Simulation summary

[MACE-MPA-0 (machine-learned potential)] TlGa3S4 (space group I422): highest phonon frequency at q = 0 for the cell used in the calculation = 348.6 cm⁻¹
[PET-OMat-S (machine-learned potential)] BaSrBi₂Cu₂S₆ (space group Amm2, No. 38): highest phonon frequency at q = 0 for the cell used in the calculation = 270.9 cm⁻¹, alloy formation enthalpy from the Cmcm parent compounds BaBiCuS₃ and SrBiCuS₃ = 2.746 meV atom⁻¹
[SevenNet-l3i5 (machine-learned potential)] Ba2PbZr3O9 (space group C2): highest phonon frequency at q = 0 for the cell used in the calculation = 764.8 cm⁻¹, alloy formation enthalpy from the Amm2 parent compounds PbZrO₃ and BaZrO₃ = 5.184 meV atom⁻¹
[PET-MAD-S 1.6 (machine-learned potential)] KAg₃ClF₅ (space group Pm, No. 6): highest phonon frequency at q = 0 for the cell used in the calculation = 437.6 cm⁻¹
[MACE-MPA-0 (machine-learned potential)] K₂SrPbGe₂O₇ (space group P3, No. 143): highest phonon frequency at q = 0 for the cell used in the calculation = 769.6 cm⁻¹
[PET-OMat-S+D3(BJ) (machine-learned potential)] Cs₂InBr₄Cl (space group I4mm, No. 107): highest phonon frequency at q = 0 for the cell used in the calculation = 294.3 cm⁻¹, alloy formation enthalpy from the I4mm parent compounds Cs₂InCl₅ and Cs₂InBr₅ = -0.444 meV atom⁻¹